Ni6RuZn in P4/mmm was studied in r2SCAN meta-GGA, where its formation energy equals -0.03 eV/atom.
spinel MgCo2O4 was studied in r2SCAN+U, where its formation energy equals -1.78 eV/atom.
Within r2SCAN meta-GGA, body-centered cubic Au is found to have a formation energy of 0.02 eV/atom.
Ti2AlGeSi2 in Amm2, #38 was studied in r2SCAN meta-GGA, where its formation energy equals -0.53 eV/atom.
TiO2 in C2/m, #12 was studied in r2SCAN+U, where its formation energy equals -3.28 eV/atom. As measured, TiO2 (phase not stated) has a formation enthalpy of -939.7 kJ/mol (298.15 K).
Ga(NO2)3 in R-3c was studied in r2SCAN meta-GGA, where its formation energy equals -0.44 eV/atom.
Within r2SCAN meta-GGA, BaCN2 in R-3c (no spin) is found to have a formation energy of -0.89 eV/atom. Experiment gives BaCN2 (phase not stated) a formation enthalpy of -63.6 kcal/mol (298 K).
Within HSE06 hybrid DFT, BaCu8In7O15F in Cm is found to have a formation energy of -1.28 eV/atom.
ScZr3C2 in P-3m1, #164 was studied in r2SCAN meta-GGA, where its formation energy equals -0.69 eV/atom.
Mg8InBi6 in R-3, #148 was studied in r2SCAN+rVV10, where its formation energy equals -0.25 eV/atom.
ordered Sn0.8Ge0.2O in P4/n, #85 was studied in r2SCAN meta-GGA, where its formation energy equals -1.30 eV/atom.
LuNiIn2 in Cmcm, #63 was studied in r2SCAN meta-GGA, where its formation energy equals -0.48 eV/atom.
Ta48Ge15Sb in P1, #1 was studied in r2SCAN meta-GGA, where its formation energy equals -0.30 eV/atom.
KNa13Ra7Ba14Hg7As14S14 in P3, #143 was studied in r2SCAN meta-GGA, where its formation energy equals -1.36 eV/atom.
Within r2SCAN+U, ζ-V2O5 in C2/m is found to have a formation energy of -2.26 eV/atom. Measurements on V2O5 (Pmmn) find a formation enthalpy of -1550.2 kJ/mol, or -2.2952 eV/atom (298 K).
Within DFT (PBEsol), YBO3 in R-3c, #167 is found to have a formation energy of -3.15 eV/atom.